formula; symmetry; method; mean free path of electrons at 300 K in r2SCAN [nm]
LuYS2; P4/mmm; phonons alone in r2SCAN, at 300 K; 3.7